VN in P-6m2, Pt migration by the vacancy mechanism, on N's site, paired with a vacancy of N by optB86b-vdW on r2SCAN geometries (remark: not checked against measurements; an upper bound; activation energies built on it missed their lab check) -> migration energy for three-dimensional diffusion 3.61 eV, maximum saddle-point energy of the dopant-moving jumps, with the lowest dopant–vacancy pair as zero 1.41 eV
hydrolysis of Si-O in SiF<sub>3</sub>-OGe(OH)<sub>3</sub> by H2O with H<sub>3</sub>PO<sub>4</sub> assistance, in water, cluster model of the SiGe oxide, plus 3 explicit H2O, etchant conc. 1 M, proceeding associatively by LC-ωPBE-D3(BJ)/SMD//B3LYP-D4 (remark: this method missed its lab check) -> complexation free energy at 25 °C (reactant complex minus separated reactants) 20.3 kJ/mol
hydroxylated α-cristobalite SiO<sub>2</sub>(101) (single silanols, 4.9 OH/nm²), band of the wag of CH2 bonded to two C (mixed with the twist of CH2 bonded to C and N; rock of CH2 bonded to C and N; the lower in wavenumber of 2 such; one mode per cell) at the reacting site after the step O-H* + SiMe3(NC4H8) → O-SiMe2(NC4H8)* + CH4, slab model with a cell area of 1.6 nm² by DFT-PBEsol (remark: not checked against measurements; the product may have lower forms; rough, from few k-points) -> IR intensity per cell summed over both in-plane directions 8.4 km/mol
interstitial O in amorphous Ga-Zn oxide (Ga:Zn = 1:2), at a site where it rests at charge 0 as a peroxide ion, with O bonded to Zn at 1.97 Å, Ga at 2.21 Å, Zn at 2.24 Å, and O bonded to Zn at 1.93 Å, Zn at 2.00 Å by HISS (remark: a learned potential made the glass; not checked against measurements, and a related check on crystals missed; one site in one model; includes a lasting rearrangement of the glass) -> (2-/0) level's depth below the conduction band minimum 1.89 eV, (2-/0) level relative to the valence band maximum 1.80 eV
Σ27 (552)[1-10] symmetric tilt grain boundary in bcc Nb by LAK + Landauer transport (remark: the same calculation in r2SCAN missed its lab check) -> area-specific resistance 0.670 fΩ m², mean reflection coefficient for electrons 55.2 %, area-normalized Landauer conductance 0.8248 ×10¹⁵ S/m²
bare RuO2(110), ordered monolayer of the alcohol C8H18O (R-OH → RO* + H*, R = octyl, H* on a surface anion) by optB88-vdW on rev-vdW-DF2 geometries (remark: not checked against measurements; r2SCAN+rVV10's magnetism here may be an artefact; a small difference, which magnifies errors; at one density or more, protons moved, so the layer isn't quite the equation's product; at one density or more, without spin, though the layer may be magnetic) -> ΔE<sub>rxn</sub> per additional molecule for a coverage change from 3.40 to 5.10 nm⁻² (exothermic if negative) -1.9 eV
the aqueous oxidation of the Ge-Si bond of Ge(OH)3-SiH3 (a cluster model of SiGe) by H2SO5, 3 further explicit waters, etchant at 1 mol/L, its parts already together, multistep oxidation by ωB97M-V/C-PCM//B3LYP-D4 (remark: this method missed its lab check; ωB97M-V's barriers for Ge and SiGe are far above those from measured etch rates) -> free energy of activation ΔG<sub>act</sub> (25 °C, max. rise from reactants or any prior minimum) 74.4 kJ/mol, log10(k<sub>Eyring</sub>/s⁻¹) per bond at 25 °C with 1 mol/L pre-associated etchant -0.2
cubic diamond (C), boron interstitial, total magnetic moment 0 μB for q = -1 and 1 μB for q = -2, metastable configuration at q = -1 by DD-r2SCAN + one-dimensional multiphonon theory with HSE06 coupling (remark: the same atoms are lower as another defect; such values missed their lab check badly, and real capture can be far faster) -> electron trapping cross-section at 300 K, direct multiphonon mechanism, trap charge -1 before capture 8.3e-19 cm²
SnF4(001), reaction SnH3* + F* → Sn vacancy + SnH3F(g) at a top Sn atom (originally bonded to 6 F), 1.65 nm² cell by HSE06-D3(BJ)//r2SCAN+rVV10 (remark: not checked against measurements; a state may be metastable) -> E<sub>des</sub>(etch product) 3.42 eV
HfSiO<sub>4</sub> (amorphous), reaction Si-O + H2S → Si-SH + H-O of one molecule with one Si-O bond, averaged over 3 representative bonds by rev-vdW-DF2 on r2SCAN+rVV10 geometries (remark: the same calculation in r2SCAN+rVV10 missed its lab check on reaction energies; a learned potential made the glass; the search is unsure in glasses with a metal) -> E(product) − E(empty glass) − E(free molecule) 1.35 eV
amorphous In-Zn oxide (In:Zn = 5:1), O atom (bonded to 4 In at 2.08 to 2.47 Å), defect-free, quenched sample 6 by r2SCAN with semicore states (remark: such values missed their lab check; a learned potential made the glass) -> ¹⁷O C_Q -3.32 MHz
gaseous ReOF4, name: tetrafluorooxorhenium by binary-encounter-Bethe (BEB) theory on G0W0 levels//ωB97X-D3(BJ) (remark: not checked against measurements) -> 100 eV total electron ionisation (EI) cross-section 10.1 Å², 200 eV total electron ionisation (EI) cross-section 9.34 Å², 500 eV total electron ionisation (EI) cross-section 6.19 Å², 1000 eV total electron ionisation (EI) cross-section 3.94 Å²
α-Al2O3 in R-3c, Tc on Al's site, charge +1, spin 3/2, about C3 symmetry, nucleus: Al with 6 O at 1.84 to 1.99 Å, 3.56 Å from the atom with the most spin, mean of 3 alike by PBEsol on HSE06 geometries (remark: the isotropic part lacks core polarization) -> ²⁷Al isotropic hyperfine coupling constant 4.72 MHz, ²⁷Al anisotropic hyperfine constant b (A∥ = a + 2b) 0.77 MHz
wurtzite GaN, gallium vacancy adjacent to manganese on the gallium site, charge +2, spin 5/2, about Cs symmetry, nucleus: Ga with 4 N at 1.93 to 1.95 Å, 6.11 Å from the atom with the most spin, mean of 2 alike by PBEsol on HSE06 geometries (remark: a state with opposed spins is lower; the ground state is unsure; not a gapped ground state in this method; the isotropic part lacks core polarization) -> Fermi contact term for ⁶⁹Ga -17.8 MHz, b(⁶⁹Ga) (axial hf term, A∥ = a + 2b) -0.38 MHz
amorphous oxide of In and Ga in the atomic ratio 2:1, O atom (bonded to 4 In; 3.89 Å from the defect) at interstitial H (charge +1; as a hydroxyl; nearest metals In at 2.6 Å, In at 2.6 Å, In at 2.8 Å, Ga at 2.8 Å and Ga at 3.0 Å) by DFT (r2SCAN) (remark: such values missed their lab check; a learned potential made the glass) -> ¹⁷O C_Q 2.05 MHz, quadrupolar asymmetry parameter η<sub>Q</sub> 0.83
second intermediate in the aqueous cleavage of the Si-O bond of Si(CH3)F2-OSiH3 (a cluster model of a low-k organosilicate) by HF2⁻, 3 further explicit waters, etchant at 1 mol/L, associative path; at this point: adduct by ωB97M-V/SMD//B3LYP-D4 -> WBI of the Si–O bond to the leaving group 0.41, IAO atomic charge at the Si centre 1.93 e, intrinsic atomic orbital (IAO) charge of the departing oxygen -0.91 e
SiH<sub>3</sub>CH<sub>3</sub>(ads) → CH<sub>3</sub>(ads) + SiH<sub>3</sub>(ads) on NbSi<sub>2</sub>(10-12) (Si termination, I precoverage 5.2 nm⁻²), periodic surface cell of 1.53 square nanometres by RPBE//rev-vdW-DF2 (remark: the layer rearranges into a higher form than its reference, and a lower one may exist; an adsorbed state may be short-lived; the surface itself rearranges; a lower path, on which other bonds change too, may exist) -> transition-state energy relative to the separately adsorbed products 2.69 eV
Ir(111), with a quarter layer of O in fcc hollows (2×2), band of the rock of CH2 bonded to two C (mixed with the rock of CH3 bonded to C; the lower in wavenumber of 2 such; one mode per cell) at the reacting site after the step Ru(EtCp)2 → C14H17Ru* + H* (Ru(EtCp)2 dissociates at a C-H bond of an ethyl's CH3), slab model with a cell area of 1.0 nm² by r2SCAN+rVV10 (remark: not checked against measurements; the product may have lower forms) -> infrared band strength per cell for out-of-plane polarisation 0.4 km/mol
non-polar orthorhombic HfO<sub>2</sub> (space group Pbcn) co-doped with 3.12 cat.% La and 3.12 cat.% V, fully relaxed Hf<sub>30</sub>LaVO<sub>64</sub> supercell, one special quasi-random structure by r2SCAN+rVV10 -> average Bader charge of La 2.17 e, average Bader charge of Hf 2.73 e, average Bader charge of V 2.38 e, average Bader charge of O -1.35 e
1.5×10²¹ cm⁻³ Tl-doped Si<sub>3</sub>Ge (P-4m2 host, Ge-site dopant fraction 12.5%), ordered alloy, periodic dopants in charge state q = 0, undoped lattice parameters from r2SCAN, w/o SOC by DFT (r2SCAN) (remark: the same calculation in HSE06 missed its lab check) -> calculated dopant-induced band-gap change ΔE<sub>g</sub> between host-derived band edges -0.280 eV
gaseous SnCl3(OSiMe3), name: trichloro(trimethylsiloxo)tin by G0W0@ωB97X-D3(BJ)//ωB97X-D3(BJ) (remark: not checked against measurements) -> ionisation energy of occupied level 2, counted from the highest, degenerate levels grouped 12.2 eV, ionisation energy of occupied level 3, counted from the highest, degenerate levels grouped 12.5 eV, ionisation energy of occupied level 4, counted from the highest, degenerate levels grouped 12.7 eV, ionisation energy of occupied level 5, counted from the highest, degenerate levels grouped 13.8 eV, ionisation energy of occupied level 6, counted from the highest, degenerate levels grouped 14.0 eV, ionisation energy of occupied level 7, counted from the highest, degenerate levels grouped 14.0 eV
homogeneous gas-phase protolytic reaction between SiH<sub>2</sub>(OCH<sub>3</sub>)<sub>2</sub> and H<sub>2</sub> producing SiH<sub>3</sub>OCH<sub>3</sub> and CH<sub>3</sub>OH by r2SCAN-D4//ωB97X-D3(BJ) (remark: the same calculation in ωB97M-V missed its lab check on activation energies) -> activation enthalpy at 298 K relative to the separated reactants on the singlet surface 203.4 kJ/mol
lithium-doped tetragonal HfO<sub>2</sub> (space group P42/nmc) with Li on 6.25% of its cation sites and compensating vacancies on 4.69% of its O sites, fully relaxed Hf<sub>30</sub>Li<sub>2</sub>O<sub>61</sub> supercell, one special quasi-random structure by r2SCAN+rVV10 (remark: the tetragonal cell is distorted, and is tetragonal only on average) -> volume/cation 32.89 Å3
lone Mg adatom at a square-microfaceted A step on Al(111) by transition-state theory on RPBE with r2SCAN+rVV10's prefactor (remark: the same calculation in r2SCAN+rVV10 missed its lab check on barriers) -> periphery-diffusion hopping rate per path along the foot of the step at 25 °C 2.3e+09 s⁻¹, periphery-diffusion hopping rate per path along the foot of the step at 100 °C 1e+10 s⁻¹, periphery-diffusion hopping rate per path along the foot of the step at 250 °C 5.9e+10 s⁻¹, periphery-diffusion hopping rate per path along the foot of the step at 400 °C 1.5e+11 s⁻¹